Computed values

At the PBEsol ΔSCF on r²SCAN geometries level, a Ru atom (bonded to 1 O at 1.93 Å and 9 Ru at 2.55 to 2.77 Å; bonded to the added O; 4.1 Å into the electrode from the electrode's other outer plane) at interstitial O (3.5 Å into the electrode from the electrode's outer plane) in a stack of amorphous SiO2 between Ru(0001) electrodes with 1.1 more O per nm² (remark: atoms' shifts narrowly missed their lab check; one small model of the interface) shows a difference of the Ru 3d binding energy from that of gaseous RuO4 (the solid's counted from the Fermi level, and the gas's from the vacuum level) of -14.38 eV, a core-level Ru 3d binding-energy shift (relative to the mean line inside the electrode without the defect) of 0.21 eV, an initial-state part of the Ru 3d shift (relative to the mean line inside the electrode without the defect) of 0.23 eV and a final-state (screening) part of the Ru 3d shift (relative to the mean line inside the electrode without the defect) of -0.02 eV.